DFT (PBE) gives Al3AsSb2 (Imm2) (-3% biaxial strain in the (001) plane, other dimensions held) (remark: without LO-TO splitting) a highest optical phonon frequency at Γ of 360 cm⁻¹.
PET-OMAD-S (machine-learned potential) gives ordered Mg0.5Zn0.5O (P-6m2) (uniaxial strain ∥ [0001]: -0.8%) (remark: without LO-TO splitting) a highest optical phonon frequency at Γ of 499 cm⁻¹.
MACE-MPA-0 (machine-learned potential) predicts that Ag3Cu3AlSn (Pm) (remark: without LO-TO splitting) has a highest optical phonon frequency at Γ of 236 cm⁻¹.
SevenNet-l3i5 (machine-learned potential) gives Li2HfMoO4 (P-6m2) (remark: without LO-TO splitting) a highest optical phonon frequency at Γ of 662 cm⁻¹.